{"formula": "diffusion of Pd along the Rh(111)–α-Al2O3(0001) coincidence boundary, Al2O3 being Al-terminated", "case": "matched at 3:1 surface cells, rotated by 30°, Al2O3 strained by -2.2% and -2.2%", "xc": "r2SCAN", "remark": "this method missed its lab check; an idealized interface; the cell's two interfaces act on each other across the thin layer", "migration barrier of the pair of substitutional Pd and a vacancy on Rh sites (along [-101]) [eV]": 1.62, "migration barrier of the pair of substitutional Pd and a vacancy on Rh sites (along [1-21]) [eV]": 1.62}